- monoclinic In2 N7 Sc5 (C2/m), C2/m order with 38% unlike pairs: vdW-DF-cx electron effective mass m* 0.46 mₑ
- cubic Co7 Fe1 (Fm-3m), +2% biaxial strain in the (001) plane: MEAM (force field) energy difference ΔE with respect to the unstrained lattice 6.402 meV per atom, mean biaxial stress (tension positive) 4.392 GPa
- triclinic Ni4 Pt7 (P-1): PBEsol unit-cell parameter a 4.601 angstrom, cell parameter along the b axis 4.661 angstrom, unit cell dimension c 7.070 angstrom, D_calc 17.86 g/cm3, avg. NN distance rNN 2.626 angstrom, d_min(Pt–first shell) 2.611 angstrom
- monoclinic Ag4 F2 Se1 (P2/m): SevenNet-l3i5 (machine-learned potential) energy difference ΔE with respect to the I4/mmm phase -70.93 meV per atom
- tetragonal Fe1 Ge2 Hf1 Mn1 (I-4m2): HSE06 magnetic moment per atom 1.2 μ_B/atom
- orthorhombic Al1 Cu2 Ga5 La2 (Amm2), -2.4% uniaxial strain along [001]: HSE06 average DOS within approximately ±0.2 eV of the Fermi level 0.312 states/eV per atom, energy difference ΔE with respect to the unstrained lattice 3.296 meV per atom, uniaxial stress (tension positive) -2.179 GPa
- orthorhombic Co1 Ni1 Ru1 Ta1 (Pmmm): r2SCAN (remark: doubtful) cell volume per atom 13 A^3/atom
- hexagonal Ge2 Mn6 P1 (P-62m), no spin: LDA average DOS within approximately ±0.2 eV of the Fermi level 1.404 states/eV per atom
- orthorhombic Al6 Ni5 Ru1 (Cmmm): vdW-DF3-opt1 cell volume per atom 12 A^3/atom
- tetragonal Mo1 Pd9 Ta2 (P4/mmm), +1.2% biaxial strain in the (001) plane: PBEsol cell volume per atom 15 A^3/atom
- monoclinic Al6 Co1 Mo1 W1 (P2): PBEsol cell volume per atom 14 A^3/atom
- monoclinic Ag2 Au1 Te2 (C2/m), -1.2% biaxial strain in the (010) plane: mBEEF average DOS within approximately ±0.2 eV of the Fermi level 0.257 states/eV per atom
- tetragonal Cd1 Mg1 S1 Te1 (I-4m2): HSE06 (remark: doubtful: it includes the strain energy of another functional's geometry) formation energy per atom -0.8 eV per atom
- FeSi2 (P4/mmm): r2SCAN average DOS within approximately ±0.2 eV of the Fermi level 0.386 states/eV per atom, Fermi velocity averaged over the Fermi surface 2.513 10⁵ m/s
- tetragonal Mg1 Ru2 Sc1 Zr2 (I4mm): r2SCAN formation energy per atom -0.5 eV per atom
- rhombohedral Co1 Ru7 (R-3m): r2SCAN (remark: doubtful) formation energy per atom 0.4 eV per atom
- Sr2AgAl (P21/m): HSE06 average DOS within approximately ±0.2 eV of the Fermi level 0.453 states/eV per atom
- tetragonal V3 Zn2 (I4/mmm): N12 formation energy per atom 0.0 eV per atom
- tetragonal Au1 Br4 Cl2 Cu1 Rb2 (I4/mmm), at 0.5 GPa: PBE0 theoretical E_gap 1.7 eV
- InNbO4 (P21212): HISS (remark: doubtful: it includes the strain energy of another functional's geometry) E − E(P2/c ordering) 87.14 meV per atom
- hexagonal In1 Ni3 Sn2 (P6/mmm): HSE06 average DOS within approximately ±0.2 eV of the Fermi level 0.201 states/eV per atom
- monoclinic Hf2 Se4 Te2 V1 (Cm): PBEsol+DMFT largest long-lived d-shell local moment in the paramagnetic state 1.606 μ_B, max. d-shell μ_inst 2.279 μ_B, quasiparticle mass enhancement factor m*/mb 2.686
- Cd3HgS3Se (Amm2): PBEsol wavenumber of the lowest-lying optical phonon at the Brillouin zone centre (negative if imaginary) 28.37 cm^-1
- orthorhombic As2 K2 Sn1 (Ibam): mBJ hole effective mass mh* harmonically averaged over directions 1.750 mₑ